{"formula": "HfO₂:(Ta,N) in the polar Pca2₁ phase, 12.5% cation-site Ta and 6.25% anion-site N", "case": "fully relaxed, single Hf₂₈Ta₄O₆₀N₄ SQS", "xc": "r2SCAN meta-GGA", "remark": "not checked against measurements", "lattice constant a [Å]": 5.237, "lattice constant b [Å]": 5.011, "lattice constant c [Å]": 5.053}
{"formula": "anatase TiO₂ supercell of 8 formula units with 1 Gd and 1 Ta substituting for Ti", "case": "most stable arrangement identified, P1 cell fully relaxed at 0 GPa, ideal anatase axis convention with a ≤ b", "xc": "GGA-PBEsol", "remark": "not checked against measurements", "lattice constant a [Å]": 3.780, "lattice constant b [Å]": 3.841, "lattice constant c [Å]": 10.175, "volume per formula unit [Å³]": 36.93, "largest deviation of a cell angle from 90° [degrees]": 0.6}
{"formula": "wurtzite-structure AlN containing 8.33 at.% zinc and 8.33 at.% silicon relative to total cations", "case": "(0001) film, -3% biaxial strain, one Al₄₀Zn₄Si₄N₄₈ SQS", "xc": "r2SCAN+rVV10", "remark": "not checked against measurements", "lattice constant a [Å]": 3.008, "lattice constant c [Å]": 5.069}
{"formula": "B1-SrO/B1-BaO (110) superlattice", "case": "2 and 1 cation planes in turn, stress-free, space group Immm, pseudocubic axes a ≤ b", "xc": "r2SCAN+rVV10", "remark": "not checked against measurements", "lattice constant a [Å]": 5.270, "lattice constant b [Å]": 5.270, "lattice constant c [Å]": 5.282, "volume per formula unit [Å³]": 36.68, "largest deviation of a cell angle from 90° [degrees]": 0.5}
{"formula": "layered hexagonal (held flat) ZnO with Mg on 50% of the cation sites", "case": "clamped to the wurtzite phase's (0001) plane at +1% biaxial strain, one quasi-random Zn24Mg24O48 cell", "xc": "r2SCAN+rVV10", "remark": "not checked against measurements", "lattice constant a [Å]": 3.280, "lattice constant c [Å]": 4.528}
{"formula": "titanium-doped ZrO₂ in the polar Pca2_1 phase, Ti on 6.25% of cation sites", "case": "(111) film, -3% biaxial strain, one Zr₃₀Ti₂O₆₄ SQS", "xc": "DFT-LDA", "remark": "not checked against measurements", "lattice constant a [Å]": 5.133, "lattice constant b [Å]": 4.943, "lattice constant c [Å]": 4.962}
{"formula": "lutetium-doped ZrO₂ in the polar Pca2_1 phase, Lu on 6.25% of cation sites with compensating V_O on 1.56% of O sites", "case": "(001) film, -2% biaxial strain, one Zr₃₀Lu₂O₆₃ SQS", "xc": "r2SCAN meta-GGA", "remark": "not checked against measurements", "lattice constant a [Å]": 5.183, "lattice constant b [Å]": 4.981, "lattice constant c [Å]": 5.188}
{"formula": "Zn+Ti co-substituted rocksalt AlN (cation-site fractions: 25% Zn, 25% Ti)", "case": "fully relaxed, single Al₂₄Zn₁₂Ti₁₂N₄₈ SQS", "xc": "DFT-LDA", "remark": "not checked against measurements", "lattice constant a [Å]": 4.128}
{"formula": "layered hexagonal AlN alloyed with Ga (50% of the cation sublattice), flat layers imposed", "case": "fully relaxed, single Al₂₄Ga₂₄N₄₈ SQS", "xc": "DFT-LDA", "lattice constant a [Å]": 3.278, "lattice constant c [Å]": 4.384}
{"formula": "o-HfO₂ (Pca2₁, polar) with 3.12% of O sites vacant and uncompensated", "case": "(111)-oriented film, +2% biaxial strain, Hf₃₂O₆₂ supercell", "xc": "GGA-PBEsol", "remark": "not checked against measurements", "lattice constant a [Å]": 5.273, "lattice constant b [Å]": 5.059, "lattice constant c [Å]": 5.055}
{"formula": "PdGa5", "sg": "I4/mcm", "lab value": "a = 6.448, c = 10.003 Å (Ga5Pd type)", "xc": "r2SCAN meta-GGA", "lattice constant a [Å]": 6.433, "lattice constant c [Å]": 9.916}
{"formula": "polar orthorhombic (Pca21) ZrO2 with uncompensated vacancies on 1.56% of the O sites", "case": "stress-free, Zr32O63 cell", "xc": "HSE06 hybrid DFT", "remark": "not checked against measurements", "lattice constant a [Å]": 5.266, "lattice constant b [Å]": 5.058, "lattice constant c [Å]": 5.076}